DFT results

## amorphous Ga-Zn-O with Ga:Zn = 5:1, Ga atom (neighbours O at 1.83, 1.84 and 1.93 Å; H at 1.55 Å; nearest metal Zn at 2.97 Å; 1.55 Å from the defect) at an O vacancy holding one H (charge -1; as H on metal; the missing O was bonded to 3 Ga; nearest metals Ga at 1.6 Å, Ga at 2.1 Å, Ga at 2.2 Å, Zn at 3.2 Å and Ga at 3.6 Å)
HSE06 on r²SCAN geometries results
remark: such values missed their lab check; a learned potential made the glass; metals trap two of the electrons
nuclear quadrupole coupling constant C_Q of ⁷¹Ga: -21.9 MHz
EFG asymmetry parameter η: 0.87

## Ga₂O₃ in the amorphous state, Ga atom (bonded to 4 O; 2.25 Å from the defect) at interstitial H (charge -1; as a hydroxyl; nearest metals Ga at 2.3 Å, Ga at 2.5 Å, Ga at 2.7 Å, Ga at 2.8 Å and Ga at 3.0 Å)
LAK on r²SCAN geometries results
remark: such values missed their lab check; a learned potential made the glass; metals trap two of the electrons; includes a lasting rearrangement of the glass
nuclear quadrupole coupling constant C_Q of ⁷¹Ga: -24.5 MHz

## amorphous In-Ga-O with In:Ga = 1:5, Ga atom (bonded to 5 O; 3.76 Å from the defect) at interstitial H (charge -1; as H on metal; nearest metals Ga at 1.6 Å, Ga at 2.1 Å, In at 2.9 Å, Ga at 3.0 Å and Ga at 3.0 Å)
HSE06 on r²SCAN geometries results
remark: such values missed their lab check; a learned potential made the glass; usually not the lowest form at this charge
nuclear quadrupole coupling constant C_Q of ⁷¹Ga: 21.4 MHz

## amorphous 1:4:1 indium-gallium-zinc oxide, Ga atom (bonded to 4 O at 1.84 to 1.89 Å), defect-free, quenched sample 8
HSE06 on r²SCAN geometries results
remark: such values missed their lab check; a learned potential made the glass
nuclear quadrupole coupling constant C_Q of ⁷¹Ga: -18.3 MHz

## amorphous Ga-Zn-O with Ga:Zn = 2:1, Ga atom (bonded to 4 O; 3.28 Å from the defect) at an O vacancy with one H 3.6 Å away (charge -1; as H on metal; the missing O was bonded to 2 Ga and 1 Zn; the metals nearest to the vacant site are Ga at 1.5 Å, Ga at 1.6 Å, Zn at 2.1 Å, Ga at 3.2 Å and Ga at 3.2 Å)
LAK on r²SCAN geometries results
remark: such values missed their lab check; a learned potential made the glass; metals trap two of the electrons; includes a lasting rearrangement of the glass
nuclear quadrupole coupling constant C_Q of ⁷¹Ga: -9.1 MHz

## amorphous In-Ga-O with In:Ga = 1:2, Ga atom (bonded to 4 O; to 5 O without the defect; 2.22 Å from the defect) at an O vacancy holding one H (charge +1; as H on metal; the missing O was bonded to 1 In and 3 Ga; nearest metals Ga at 1.9 Å, Ga at 1.9 Å, Ga at 2.2 Å, In at 2.3 Å and Ga at 3.4 Å)
DFT (r2SCAN) results
remark: such values missed their lab check; a learned potential made the glass; the sign means little, as η is near 1
nuclear quadrupole coupling constant C_Q of ⁷¹Ga: -19.9 MHz
EFG asymmetry parameter η: 0.94

## amorphous Ga-Zn-O with Ga:Zn = 1:1, Ga atom (bonded to 4 O at 1.81 to 1.88 Å) (the lower in coupling of 2 such), defect-free, quenched sample 5
HSE06 on r²SCAN geometries results
remark: such values missed their lab check; a learned potential made the glass
nuclear quadrupole coupling constant C_Q of ⁷¹Ga: -9.6 MHz